Calculated properties

Calculations on CaGeSeO6 (P312) with DFT (PBEsol) yield a formation energy of -1.7 eV/atom.
Calculations on MoPd2 (R-3m) with MACE-MPA-0 (machine-learned potential) yield a formation energy of 0.0 eV/atom.